DFT results

formula  space group  case  functional  remark  result
Ti₅Si₃  P6₃/mcm  vacancy-mediated migration of Ag, on Ti's site, paired with a vacancy of Ti  RPBE on r²SCAN geometries  not checked against measurements; activation energies built on it missed their lab check  E_m along [001] 2.54 eV; upper bound on the barrier to 3D long-range migration, E_m 3.01 eV; E_saddle,max (solute hops) − E_min (solute–vacancy pair) 1.24 eV
Ru  P6₃/mmc  solute Ti atoms  PBEsol on r²SCAN geometries  the same calculation in r2SCAN missed its lab check on differences between solutes  equilibrium vacancy-mechanism diffusion activation energy Q, measured from its lowest-energy site 5.29 eV
two-layer heterostack of H-WSTe atop MoSe₂ with an AbA CbC stacking sequence and S below and Te above the upper layer's W plane  -  sites lettered from the bottom, anions in capitals, strained to a common lattice  r²SCAN+rVV10  not checked against measurements  calculated energy band gap 0.80 eV
a-Si₃N₄ with 4.3 NH₂/nm² and 4.3 NH/nm²  -  reaction N-H* + Ru(EtCp)2 → N-Ru(EtCp)* + EtCpH (Ru(EtCp)2 = bis(ethylcyclopentadienyl)ruthenium) at a full inhibitor layer of 2,2,6,6-tetramethyl-3,5-heptanedione (enol) (bound by Hthd + NH2* → C11H19O2* + NH3; 1.7 per nm²), less one molecule per cell,, 1.16 nm² cell, gas at 10 Pa  transition-state theory on optB88-vdW//r²SCAN+rVV10  not checked against measurements; crowded by its periodic images; its edge-sharing tetrahedra may be unusually reactive; one patch of a glass that a learned potential made; the reference layer relaxed to a lower form; the slab has a lower form; with estimated vibrations  activation energy for reaction out of the adsorbed state from the Arrhenius equation at 250 °C 2.30 eV; log10 of the rate constant from the adsorbed state in s⁻¹ at 250 °C -9.3; log10(r_fwd / s⁻¹) per site at 250 °C, reverse reaction neglected -11.5
Si₃₆N₂₂C₂₈H₅₄ model of a-SiCN:H at 39 at% H  -  one NH3 molecule, at one cell's lowest site, centred 2 Å from the nearest atom of the undisturbed glass, closest contact N to H 1.91 Å  rev-vdW-DF2 on r²SCAN+rVV10 geometries  not checked against measurements; the glass is a bond-switching model  incorporation energy relative to the isolated gas species (negative if bound) -0.53 eV
Sn_W defect 1.5 Å below the W(100) surface  -  -  RPBE on rescaled rev-vdW-DF2 geometries  the same calculation in rev-vdW-DF2 missed its lab check on pure metals  substitutional energy of Sn at the W site (reference states: crystalline α-Sn and W) 1.54 eV; seg. energy (ref. like site at depth 4.6 Å, negative favors this site) -0.73 eV
Mg and Ti co-doped wurtzite GaN (8.33% and 8.33% of cation sites, respectively)  -  (0001) film at -2% biaxial strain, one quasi-random Ga40Mg4Ti4N48 cell  LDA  not checked against measurements  longitudinal bulk acoustic wave velocity along the c axis, open circuit 8.15 km s⁻¹
Σ59 (553)[1-10] symmetric tilt grain boundary in diamond-cubic C  -  -  r2SCAN  -  maximum interstitial hole radius (hole center to nearest nucleus) 1.78 Å
(001)-oriented polar orthorhombic Hf₀.₅Zr₀.₅O₂ (space group Pca2_1) between short-circuited (110)-oriented molybdenum electrodes  -  8 cation planes thick, ordered alloy, bcc Mo strained to fit the film, single domain, polarization counted from cubic fluorite, with Si in place of all the outermost cations at its top interface, polarized away from the top interface  LDA on r²SCAN+rVV10 geometries  the same calculation in HSE06 missed its lab check  electron injection barrier at the electrode from which the polarization points away 1.22 eV; electron Schottky barrier height with polarization pointing toward the interface 1.19 eV; hole injection barrier at the electrode from which the polarization points away 2.81 eV; hole Schottky barrier height with polarization pointing toward the interface 2.84 eV
gaseous W(SiMe3)F5⁻  -  doublet, anion of: pentafluoro(trimethylsilyl)tungsten  ωB97X-D3(BJ)  -  zero-point vibrational energy 3.319 eV
perovskite SrTiO₃:Ba (1 Ba_Sr per 4 f.u.)  -  (001) film at -2% biaxial strain, space group Cmm2, pseudocubic axes a ≤ b  r²SCAN+rVV10  not checked against measurements; for one orientation of the dopants; its symmetry isn't settled  unit-cell edge length a 3.846 Å; lattice constant b 3.846 Å; lattice constant c 4.019 Å; formula-unit volume 59.45 Å³; mean interoctahedral B–X–B bond angle 174.0 °
isolated ZnO(112̄0) slab of 10 cation planes built from the P6_3mc wurtzite phase  -  with 1 × (3 O replaced by 2 N) on each face per 29 Å² cell  one-shot HSE06 on r²SCAN+rVV10 orbitals and geometries  not checked against measurements; the k-mesh can miss a band edge  average ionization potential of the two surfaces 6.06 eV; electron affinity averaged over both surfaces 3.85 eV; calculated energy band gap (counting any surface states) 2.20 eV
gas-phase dissociative electron attachment e⁻ + AlMe(SH) → Al(SH) + CH3⁻  -  -  PBE0-D3(BJ)//ωB97X-D3(BJ)  not checked against measurements  reaction threshold energy from thermochemistry at 0 K 1.89 eV
the gas-phase reaction Rh(cod)Cp → RhCp + cod  -  cod: 1,5-cyclooctadiene  r²SCAN+rVV10//PBE0-D3(BJ)  not checked against measurements  molar reaction enthalpy at 298 K 391.3 kJ mol⁻¹
NiSi  Pnma  solute Pt atoms, rich limits set by the pure elements or spontaneous vacancies, ignoring other compounds  PBEsol on r²SCAN geometries  not checked against measurements  Ni-rich equilibrium activation enthalpy of interstitial diffusion, with its most stable site as the zero of energy 3.51 eV; Si-rich equilibrium activation enthalpy of interstitial diffusion, with its most stable site as the zero of energy 4.69 eV
amorphous InGaZnO₄ with a low mass density of 5.24 g cm⁻³  -  O atom (bonded to 1 In and 2 Ga; 2.87 Å from the defect) at an O vacancy holding one H (charge -1; as H on metal; the missing O was bonded to 2 Ga and 1 Zn; nearest metals Zn at 1.5 Å, Ga at 1.7 Å, Ga at 2.1 Å, In at 3.3 Å and In at 3.8 Å)  HSE06 on r²SCAN geometries  such values missed their lab check; a learned potential made the glass; metals trap two of the electrons, and in HSE06 such forms are almost never as stable as charge +1  ¹⁷O quadrupole coupling constant (C_Q) 3.42 MHz
slab model of the antipolar orthorhombic Pbca ZrO₂ (211) surface (free-standing, 2 cation layers)  -  indexed on a 10.1 × 5.3 × 5.1 Å cell, bare  PBEsol on r²SCAN+rVV10 geometries  not checked against measurements  E(parent bulk) − E(monoclinic P21/c bulk) 41.0 meV per cation
ordered Hf₀.₅Zr₀.₅O₂  Pc  Sb-for-Hf substitution (Sb_Hf), polar orthorhombic phase, Hf and Zr in alternate (001) planes, charge -1  r2SCAN  -  q_Bader(O) for one atom 3.4 Å from the defect center -1.32 e; average Bader charge of 2 Zr atoms 3.5 Å from the defect center 2.67 e; average Bader charge of 2 Zr atoms 3.6 Å from the defect center 2.67 e; q_Bader(Hf) for one atom 3.6 Å from the defect center 2.65 e; q_Bader(Hf) for one atom 3.7 Å from the defect center 2.65 e; q_Bader(Zr) for one atom 4.0 Å from the defect center 2.66 e
zinc-blende Ge₀.₅Si₀.₅  -  Zn interstitial defect (Znᵢ), ordered model, neutral, 1e20 defects/cm³  HSE06 (partly with r²SCAN force constants) + T-matrix and Boltzmann transport  the same calculation in r2SCAN missed its lab check; from a small supercell, whose images affect the defect strongly; the real, disordered material conducts heat much less well  decrease in the lattice contribution to the thermal conductivity at 300 K 61 %; increase in thermal resistivity at 300 K 12 m K/kW
H2O2 adsorbed on a free monolayer of h-BN  -  coverage 0.74 per nm², intact  RPBE-D3//r²SCAN+rVV10  not checked against measurements  E_slab+ads − E_slab − E_ads,free -0.19 eV
tetragonal PbTiO₃(001) film (space group P4mm) between two short-circuited SrO-terminated SrRuO₃(001) electrodes  -  17 cation planes thick, ending in TiO2, cubic perovskite SrRuO3 strained to fit the film, abrupt single-domain model, with Al in place of all the outermost cations at its top interface, polarized toward the top interface, at the interface that the polarization points away from  r²SCAN+rVV10  not checked against measurements  areal density of Ti(film)–O(electrode) contacts 6.6 per nm²; smallest interatomic separation between film-side Ti and electrode-side O 2.30 Å; avg. contact length, film Ti to electrode O 2.30 Å; areal density of O(film)–Sr(electrode) contacts 26.6 per nm²; smallest interatomic separation between film-side O and electrode-side Sr 2.55 Å; avg. contact length, film O to electrode Sr 2.55 Å
isolated neutral Y–Cd atom pair  -  lowest electronic state found, classical scattering by the repulsive part of the potential, Cd striking Y at rest, by laboratory energy  scalar-relativistic r²SCAN  not checked against measurements  nuclear stopping power per unit atomic number density at 226 eV 565 eV Å²; nuclear stopping power per unit atomic number density at 679 eV 1060 eV Å²; nuclear stopping power per unit atomic number density at 2264 eV 2010 eV Å²; nuclear stopping power per unit atomic number density at 6793 eV 3200 eV Å²
dimerized Si(100)-(2×1) with one terminal Si-Cl bond per dimer atom  -  etch step (*Si)2(*SiCl)Si• + SF6(g) → (*Si)2(*SiCl)SiF + SF5(g) (the dangling bond taking F from SF6), 1.18 nm² cell  transition-state theory on HSE06-D3(BJ)//r²SCAN+rVV10  this method missed its lab check on barriers; semilocal DFT tends to lower or remove radicals' barriers  log base 10 of the number of barrier crossings per second per open site from the gas at 25 °C and 1 Torr -3.4; log base 10 of the number of barrier crossings per second per open site from the gas at 250 °C and 1 Torr -0.4; log base 10 of the number of barrier crossings per second per open site from the gas at 600 °C and 1 Torr 1.5; base-10 logarithm of the first-order rate constant in s⁻¹ for reaction of the adsorbed reactant at 25 °C 3.6; base-10 logarithm of the first-order rate constant in s⁻¹ for reaction of the adsorbed reactant at 250 °C 7.8; base-10 logarithm of the first-order rate constant in s⁻¹ for reaction of the adsorbed reactant at 600 °C 10.1
clean Ge(001)-2x1  -  reaction SiH3Cl(g) → SiH2Cl* + H* (dissociative adsorption) at neighbouring atoms of two dimers in one row (bare Ge and bare Ge), 2.56 nm² cell  r²SCAN+rVV10  not checked against measurements  ΔE_ads before reaction (negative if bound) -0.40 eV; reaction energy relative to the separated reactants -1.38 eV